First-principles data

Crystal, Symmetry, System, Functional, Remark, Electron affinity χ [eV]
Ba2AgSbO6, I4/m, "(100) surface, 11.2 Å film", r2SCAN, -, 5.41
ZnSbI, No. 63, "sheet, 2 layers", HSE06+D3, -, 3.93
HfZrN2O, I4mm, "(100) surface, 8.0 Å film", TM, -, 2.29
PbO2, C2/m, "(001) surface, 8.4 Å film", TM, -, 7.08
MgSc2SnO6, No. 164, "(10-10)-oriented surface, 11.6 Å film", BLYP, -, 3.58
KMnO4, -, "(001) film, about 11 Å thick, with S for the outermost O", HISS, -, 5.49
K2VBr6, -, "(111) film, about 12 Å thick (on the ordered crystal's own axes), with Ag for the outermost K", HSE06, doubtful, 5.67
Mg2Zn3STe4, R3m, "(11-20) surface, 8.6 Å film", HSE06, -, 3.03
In5P4As, No. 166, "(11-20)-oriented surface, 3.9 Å film", HISS, doubtful, 4.49
Rb2TeAt6, No. 87, "(101)-oriented surface, 20.2 Å film", PBEsol, -, 4.24
SrAuSbSe3, No. 11, "(010)-oriented surface, 4.0 Å film", HISS, doubtful, 4.93
PH4I, P4/nmm, "sheet, 1 layer", r2SCAN+D4, -, 2.07
InAl2Sb3, Cc, "(010) surface, 13.3 Å film", r2SCAN, -, 3.93
HfS2Br2, -, "Te at the S position (TeS) (site 2 of 2) in a sheet, 1 in 12", r2SCAN, -, 4.23
Bi2InS4Cl, No. 12, "(010)-oriented surface, 5.8 Å film", PBEsol, -, 4.37
CsCNSe, No. 62, "(100)-oriented surface, 8.1 Å film", HSE06, -, 1.29
LuCuO2, No. 166, "(11-20)-oriented surface, 6.8 Å film", PBEsol, -, 2.24
CsHO, No. 62, "(100)-oriented surface, 8.8 Å film", HISS, -, 0.57
RuTlF6, No. 166, "(11-20)-oriented surface, 11.5 Å film", HSE06, -, 6.79
NaAlP2Se6, -, "As at the P position (AsP) in a sheet, 12.5% As", MS0, -, 3.82
RbK2H2F, No. 139, "(100)-oriented surface, 7.9 Å film", HSE06, -, 0.73
PtSe2Br2, -, "neutral missing Br atom (VBr) in a sheet, 20-atom cell", HISS, doubtful, 5.82
PtOF2, No. 29, "sheet, 2 layers", r2SCAN+D3(BJ), -, 8.26
Pd2GeO6, No. 12, "sheet, 3 layers", HLE16, -, 8.75
KNa2CrO4, No. 121, "(100)-oriented surface, 8.6 Å film", HSE06, -, 3.43
MgS, No. 186, "(10-10)-oriented surface, 10.4 Å film", HSE06@PBE, -, 3.54
Mg2SeTe, No. 160, "(11-20)-oriented surface, 10.9 Å film", r2SCAN, -, 3.10
InGaTe3, P21/c, "(010) surface, 8.1 Å film", HSEsol+SOC, -, 4.13
RbCa2Cl5, No. 71, "(100)-oriented surface, 10.5 Å film", r2SCAN, -, 1.68
Cs2LaAgI6, -, "(10-10) film, about 7 Å thick", PBEsol+D3(BJ), -, 2.51
MgAg2GeS4, No. 82, "(100)-oriented surface, 14.1 Å film", r2SCAN+rVV10, -, 4.72
Cd3ZnS3Te, P3m1, "(11-20) surface, 4.1 Å film", HISS, -, 3.11